First-principles data

| compound | space group | case | experiment | functional | HSE06 Weiss constant from a fit to ordered spin states [K] |
|---|---|---|---|---|---|
| tetragonal spinel trimanganese tetroxide | - | transition: Néel | Curie-Weiss temperature = -230 K (tetragonal spinel, from susceptibility at 80-340 K, magnetic susceptibility) | HSE06 fit to orders | -368 |
| magnesium vanadium oxide MgV2O5 | Cmcm | transition: Néel | - | HSE06 fit to orders | -25 |
| murdochite-type Ni6MnO8 | Fm-3m | transition: Curie | - | HSE06 fit to orders | -324 |
| MgMnO3 ilmenite | - | transition: Curie | Curie-Weiss temperature = -36 K (ilmenite, dc susceptibility) | HSE06 fit to orders | 5 |